First-principles data

| crystal | symmetry | system | functional | result |
|---|---|---|---|---|
| AlGa$_5$N$_4$P$_2$ | R3 | Fe$_\text{Ga}$ (next to 4 N), substituted fraction x = 1/10 | HSE03 | calculated widest gap in the density of states around E$_F$ 1.292 eV; calculated highest occupied to lowest unoccupied eigenvalue gap 1.292 eV; net magnetic moment of the simulation cell (spin only) 5 μB; max. atomic spin moment m$_s$ 4.035 μB |
| AuCuSn$_2$ | P1 | neutral Cu$_\text{i}$, 24 atoms/cell | HISS | electronic density of states near the Fermi level (within about 0.4 eV) 0.304 states/eV per atom |